r2SCAN+rVV10 predicts that PbPtSe3 (space group R-3) has a lattice thermal conductivity along the most conductive direction at room temperature (BTE, r2SCAN) of 2.71 W m⁻¹ K⁻¹.
r²SCAN predicts that Tl2Pb2Zr2TaNbO12 (space group Pm) has a formation energy from the elements of -2.55 eV/atom.